* InGa5N6 in P3m1, No. 156, +1% biaxial strain in the (0001) plane, other dimensions held: r2SCAN CBM effective mass 0.15 m_e